Computed values

ωB97M-V//ωB97X-D3(BJ) predicts that gaseous Fe(iPr-amd)2⁺ (cation of: bis(N,N'-diisopropylacetamidinato)iron) has a spin degeneracy of the electronic ground state of 6. ωB97M-V//ωB97X-D3(BJ) gives gaseous RhCl2F4 (remark: a species has a lower, rearranged form) a ground-state spin degeneracy 2S+1 of 4.